Computed values

clean MgO(100) surface, surface Mg atom (bonded to 5 O, and to F of the adsorbate; level with the adsorbate-free surface's top heavy atom; one of 2 alike) beside intact adsorbed CF2, θ = 0.71 nm⁻²; r²SCAN on r²SCAN+rVV10 geometries (remark: at best metastable, as a reacted form is lower); Bader charge of Mg (ground state) 1.69 e; Bader charge of Mg (with the core hole, counting its charge) 2.29 e